First-principles data

Crystal & Symmetry & Functional & Result \\
\hline
C$_{7}$H$_{7}$NO$_{5}$S & #2 & r2SCAN+rVV10 & electron effective mass m$_{n}$* (density of states) 6.3 m0; 300 K effective density of conduction-band states N$_{C}$ 3.9e+20 cm^-3; energy separation between the two lowest conduction bands 0.07 eV; hole mass 5.3 m0; density-of-states mass m$_{d}$* for holes 7.6 m0; effective valence band density of states (300 K) 5.3e+20 cm^-3 \\
C6H7BrN2O2 & Fdd2 & r2SCAN+rVV10 & electron effective mass m$_{n}$* (density of states) 10 m0; 300 K effective density of conduction-band states N$_{C}$ 7.9e+20 cm^-3; energy separation between the two lowest conduction bands 0.00 eV; hole mass 6.3 m0; density-of-states mass m$_{d}$* for holes 7.7 m0; effective valence band density of states (300 K) 5.4e+20 cm^-3 \\
Cs$_{3}$YAc$_{2}$O$_{6}$ & #12 & r2SCAN & electron effective mass m$_{n}$* (density of states) 1.0 m0; 300 K effective density of conduction-band states N$_{C}$ 2.7e+19 cm^-3; energy separation between the two lowest conduction bands 0.99 eV; hole mass 2.9 m0; density-of-states mass m$_{d}$* for holes 9.6 m0; effective valence band density of states (300 K) 7.5e+20 cm^-3 \\
NaTb(SO$_{4}$)$_{2}$·H$_{2}$O & #152 & r2SCAN & electron effective mass m$_{n}$* (density of states) 0.56 m0; 300 K effective density of conduction-band states N$_{C}$ 1e+19 cm^-3; energy separation between the two lowest conduction bands 0.46 eV; hole mass 9.9 m0; density-of-states mass m$_{d}$* for holes 18 m0; effective valence band density of states (300 K) 2e+21 cm^-3 \\
CrGeRuO$_{6}$ & #102 & r2SCAN+U & electron effective mass m$_{n}$* (density of states) 2.7 m0; 300 K effective density of conduction-band states N$_{C}$ 1.1e+20 cm^-3; gap to the next-higher conduction band in the same spin channel 0.16 eV; energy offset to the CBM of the other spin channel 1.92 eV; hole mass 2.3 m0; density-of-states mass m$_{d}$* for holes 4.8 m0 \\
Pu2F5 & C2/c & r2SCAN & electron effective mass m$_{n}$* (density of states) 43 m0; 300 K effective density of conduction-band states N$_{C}$ 7.1e+21 cm^-3; gap to the next-higher conduction band in the same spin channel 0.00 eV; density-of-states mass m$_{d}$* for holes 39 m0; effective valence band density of states (300 K) 6e+21 cm^-3; energy separation to the next valence band of the same spin 0.00 eV \\
rosiaite-type lead metaantimonate & - & r2SCAN & electron effective mass m$_{n}$* (density of states) 0.43 m0; 300 K effective density of conduction-band states N$_{C}$ 7.1e+18 cm^-3; energy separation between the two lowest conduction bands 2.78 eV; hole mass 0.73 m0; density-of-states mass m$_{d}$* for holes 1.2 m0; effective valence band density of states (300 K) 3.2e+19 cm^-3 \\
CsV$_{2}$AsO$_{8}$ & #147 & r2SCAN & electron effective mass m$_{n}$* (density of states) 6.6 m0; 300 K effective density of conduction-band states N$_{C}$ 4.2e+20 cm^-3; energy separation between the two lowest conduction bands 0.58 eV; hole mass 13 m0; density-of-states mass m$_{d}$* for holes 25 m0; effective valence band density of states (300 K) 3.2e+21 cm^-3 \\
Cs$_{2}$Rb$_{2}$CdSb$_{2}$ & #166 & r2SCAN+rVV10 & electron effective mass m$_{n}$* (density of states) 0.28 m0; 300 K effective density of conduction-band states N$_{C}$ 3.6e+18 cm^-3; energy separation between the two lowest conduction bands 1.20 eV; hole mass 1.6 m0; density-of-states mass m$_{d}$* for holes 3.3 m0; effective valence band density of states (300 K) 1.5e+20 cm^-3 \\
Na$_{3}$H$_{5}$Se$_{4}$O$_{16}$ & #2 & r2SCAN & electron effective mass m$_{n}$* (density of states) 0.64 m0; 300 K effective density of conduction-band states N$_{C}$ 1.3e+19 cm^-3; energy separation between the two lowest conduction bands 1.14 eV; hole mass 26 m0; density-of-states mass m$_{d}$* for holes 21 m0; effective valence band density of states (300 K) 2.4e+21 cm^-3 \\
C6H14N8O4S2 & C2/c & r2SCAN+rVV10 & electron effective mass m$_{n}$* (density of states) 12 m0; 300 K effective density of conduction-band states N$_{C}$ 1e+21 cm^-3; energy separation between the two lowest conduction bands 0.00 eV; hole mass 5.0 m0; density-of-states mass m$_{d}$* for holes 8.0 m0; effective valence band density of states (300 K) 5.7e+20 cm^-3 \\
Rb$_{5}$SiO$_{4}$(OH) & #12 & r2SCAN & electron effective mass m$_{n}$* (density of states) 0.47 m0; 300 K effective density of conduction-band states N$_{C}$ 8.1e+18 cm^-3; energy separation between the two lowest conduction bands 0.91 eV; hole mass 17 m0; density-of-states mass m$_{d}$* for holes 16 m0; effective valence band density of states (300 K) 1.6e+21 cm^-3 \\
AlC$_{3}$NS$_{2}$Cl$_{5}$ & #2 & r2SCAN+rVV10 & electron effective mass m$_{n}$* (density of states) 3.9 m0; 300 K effective density of conduction-band states N$_{C}$ 1.9e+20 cm^-3; energy separation between the two lowest conduction bands 1.20 eV; hole mass 5.8 m0; density-of-states mass m$_{d}$* for holes 5.8 m0; effective valence band density of states (300 K) 3.5e+20 cm^-3 \\
NaCa$_{2}$YBr$_{8}$ & #10 & r2SCAN+rVV10 & electron effective mass m$_{n}$* (density of states) 4.4 m0; 300 K effective density of conduction-band states N$_{C}$ 2.3e+20 cm^-3; energy separation between the two lowest conduction bands 0.00 eV; hole mass 5.6 m0; density-of-states mass m$_{d}$* for holes 6.8 m0; effective valence band density of states (300 K) 4.5e+20 cm^-3 \\
C3F4 & Pbcn & r2SCAN+rVV10 & electron effective mass m$_{n}$* (density of states) 0.68 m0; 300 K effective density of conduction-band states N$_{C}$ 1.4e+19 cm^-3; energy separation between the two lowest conduction bands 1.12 eV; hole mass 5.4 m0; density-of-states mass m$_{d}$* for holes 9.6 m0; effective valence band density of states (300 K) 7.4e+20 cm^-3 \\
BiFeIO$_{6}$ & #163 & r2SCAN & electron effective mass m$_{n}$* (density of states) 5.0 m0; 300 K effective density of conduction-band states N$_{C}$ 2.8e+20 cm^-3; gap to the next-higher conduction band in the same spin channel 0.26 eV; hole mass 6.1 m0; density-of-states mass m$_{d}$* for holes 14 m0; effective valence band density of states (300 K) 1.3e+21 cm^-3 \\